{"compound": "monoclinic zirconium oxide", "space_group": "No. 14", "system": "La–Nb complex (La_Zr–Nb_Zr), charge +1, spin 1/2, about C1 symmetry, nucleus: Zr with 7 O at 2.01 to 2.50 Å, 2.21 Å from the atom with the most spin", "method": "PBEsol on HSE06 geometries", "remark": "a lower, rearranged state exists; the isotropic part is numerically unsure by about 3 MHz; the isotropic part lacks core polarization", "⁹¹Zr Fermi contact term A_iso [MHz]": 10.3}